Simulation summary

According to r²SCAN molecular dynamics, the oxygen recoil atom in hafnium dioxide (monoclinic baddeleyite structure, axes a < b < c, β = 99°, bonded to 4 Hf, 192-atom cell at 0 K, kicked along [-1 0.34 0.28], 20° from pointing at a bonded neighbour, on a line that passes 0.7 Å from the Hf atom 2.0 Å ahead, one trajectory after a recoil of 29.7 eV) (remark: the pseudopotentials are a few % off in the closest collision) has a ΔE_pot at 311.86 fs (relative to the pristine crystal) of 14.13 eV, a ΔE_pot at 469.35 fs (relative to the pristine crystal) of 11.41 eV and a ΔE_pot at 701.85 fs (relative to the pristine crystal) of 8.90 eV.
At the r²SCAN molecular dynamics level, the germanium recoil atom in SiGe (space group F-43m, No. 216) (E_PKA = 17.2 eV, one run, T = 0 K, 144 atoms, CN = 4 (Si), initial velocity along [0.32 -0.48 1], 26° off the PKA→bonded neighbor vector, impact parameter b = 1.1 Å to Si 2.2 Å ahead) shows a ΔE_pot at 59.49 fs (relative to the pristine crystal) of 10.41 eV, a ΔE_pot at 92 fs (relative to the pristine crystal) of 13.35 eV, a ΔE_pot at 131.75 fs (relative to the pristine crystal) of 14.95 eV, a ΔE_pot at 201.3 fs (relative to the pristine crystal) of 12.07 eV, a ΔE_pot at 295.7 fs (relative to the pristine crystal) of 11.33 eV and a ΔE_pot at 444.75 fs (relative to the pristine crystal) of 10.92 eV.
At the r²SCAN molecular dynamics level, the silicon recoil atom in elemental silicon (space group Fd-3m, No. 227) (E_PKA = 14.3 eV, one run, T = 0 K, 144 atoms, CN = 4 (Si), initial velocity along [1 0.47 0.85], 16° off the PKA→bonded neighbor vector, impact parameter b = 0.7 Å to Si 2.3 Å ahead) shows a ΔE_pot at 3.43 fs (relative to the pristine crystal) of 1.00 eV, a ΔE_pot at 5.83 fs (relative to the pristine crystal) of 3.18 eV, a ΔE_pot at 8.54 fs (relative to the pristine crystal) of 6.42 eV, a ΔE_pot at 12.15 fs (relative to the pristine crystal) of 7.38 eV, a ΔE_pot at 17.55 fs (relative to the pristine crystal) of 4.12 eV and a ΔE_pot at 25.17 fs (relative to the pristine crystal) of 4.76 eV.
At the HSE06 on r²SCAN geometries level, the aluminum recoil atom in aluminium nitride (space group P6_3mc, No. 186) (wurtzite, coordinated by 4 N, 192-atom supercell at 0 K, recoil direction about 3° from [11-20] and 33° from the direction to a bonded neighbor, impact parameter 0.2 Å with the Al atom 3.1 Å ahead, single trajectory at a recoil energy of 61.6 eV) (remark: not checked against measurements) shows an excess potential energy ΔE_pot over the pristine lattice at the trajectory's highest-energy snapshot of 44.72 eV.
At the PBEsol on r²SCAN geometries level, the nitrogen recoil atom in trisilicon tetranitride (β-Si3N4, 182-atom supercell, T = 0 K, single 24.8 eV recoil event, site not on a 3-fold axis, coordinated by 3 Si, initial velocity ≈3° from [11-20] and 60° from the vector to a bonded atom, N lying 2.5 Å along and 1.4 Å off the recoil line) (remark: not checked against measurements) shows an excess potential energy ΔE_pot over the pristine lattice at the trajectory's highest-energy snapshot of 18.08 eV.
According to PBEsol on r²SCAN geometries, the arsenic recoil atom in gallium(III) arsenide (space group F-43m, No. 216) (PKA bonded to 4 Ga, 144-atom supercell, T = 0 K, recoil about 3° off [100] and 52° from the direction to a bonded neighbor, impact parameter 1.9 Å with the Ga atom 4.3 Å ahead, single trajectory at a PKA energy of 13.1 eV) (remark: not checked against measurements) has an excess potential energy ΔE_pot over the pristine lattice at the trajectory's highest-energy snapshot of 9.83 eV.
According to r²SCAN molecular dynamics, a recoiling O atom in MgO (space group Fm-3m) (bonded to 6 Mg, 184-atom cell at 0 K, kicked about 3° off [100], 3° from pointing at a bonded neighbour, on a line that passes 0.1 Å from the Mg atom 2.1 Å ahead, one trajectory after a recoil of 106 eV) has a ΔE_pot at 27.57 fs (relative to the pristine crystal) of 56.61 eV, a ΔE_pot at 42.14 fs (relative to the pristine crystal) of 57.38 eV, a ΔE_pot at 62.02 fs (relative to the pristine crystal) of 55.58 eV, a ΔE_pot at 93.27 fs (relative to the pristine crystal) of 44.61 eV, a ΔE_pot at 138.42 fs (relative to the pristine crystal) of 39.25 eV and a ΔE_pot at 209.94 fs (relative to the pristine crystal) of 32.36 eV.
At the r²SCAN molecular dynamics level, the carbon recoil atom in carborundum (space group F-43m, No. 216) (E_PKA = 24.8 eV, one run, T = 0 K, 184 atoms, CN = 4 (Si), initial velocity ≈3° off [110] and 33° off the PKA→bonded neighbor vector, impact parameter b = 0.2 Å to C 3.1 Å ahead) shows a ΔE_pot at 269.81 fs (relative to the pristine crystal) of 14.84 eV.
At the r²SCAN molecular dynamics level, the aluminum recoil atom in aluminium oxide (corundum, CN = 6 (O), 190 atoms, 0 K, one run with E_PKA = 39.1 eV, direction [0.57 0.43 -1 -0.31], 3° off a PKA-to-ligand vector, impact parameter b = 0.1 Å to O 1.9 Å ahead) shows a ΔE_pot at 36.37 fs (relative to the pristine crystal) of 24.80 eV, a ΔE_pot at 53.55 fs (relative to the pristine crystal) of 25.61 eV, a ΔE_pot at 81.15 fs (relative to the pristine crystal) of 25.39 eV, a ΔE_pot at 122.17 fs (relative to the pristine crystal) of 22.33 eV and a ΔE_pot at 181.43 fs (relative to the pristine crystal) of 22.07 eV.
According to RPBE on r²SCAN geometries, the silicon recoil atom in silicon dioxide (alpha-quartz phase, 4 bonds to oxygen, simulation cell of 180 atoms at 0 K, initial velocity roughly 3° from straight at a bond partner, 3° from head-on to a bonded neighbour and 109° from c, O atom 1.6 Å forward along the launch line and 0.1 Å off it, one run with recoil energy 29.7 eV) (remark: not checked against measurements) has an excess potential energy ΔE_pot over the pristine lattice at the trajectory's highest-energy snapshot of 19.77 eV.
At the r²SCAN molecular dynamics level, the germanium recoil atom in germanium (space group Fd-3m, No. 227) (E_PKA = 51.4 eV, one run, T = 0 K, 144 atoms, CN = 4 (Ge), initial velocity along [-0.04 -0.73 1], 35° off the PKA→bonded neighbor vector, impact parameter b = 0.6 Å to Ge 4.0 Å ahead) shows a ΔE_pot at 5.82 fs (relative to the pristine crystal) of 3.00 eV, a ΔE_pot at 7.82 fs (relative to the pristine crystal) of 5.50 eV, a ΔE_pot at 12.02 fs (relative to the pristine crystal) of 10.51 eV, a ΔE_pot at 17.64 fs (relative to the pristine crystal) of 8.68 eV, a ΔE_pot at 25.89 fs (relative to the pristine crystal) of 14.45 eV and a ΔE_pot at 39.91 fs (relative to the pristine crystal) of 20.83 eV.
According to r²SCAN molecular dynamics, a recoiling C atom in C (space group Fd-3m) (bonded to 4 C, 184-atom cell at 0 K, kicked along [-1 -0.48 0.9], 16° from pointing at a bonded neighbour, on a line that passes 0.4 Å from the C atom 1.5 Å ahead, one trajectory after a recoil of 56.3 eV) has a ΔE_pot at 24.69 fs (relative to the pristine crystal) of 44.15 eV, a ΔE_pot at 35.97 fs (relative to the pristine crystal) of 45.01 eV, a ΔE_pot at 53.67 fs (relative to the pristine crystal) of 41.84 eV, a ΔE_pot at 79.98 fs (relative to the pristine crystal) of 34.43 eV, a ΔE_pot at 121.56 fs (relative to the pristine crystal) of 34.20 eV and a ΔE_pot at 180.85 fs (relative to the pristine crystal) of 27.41 eV.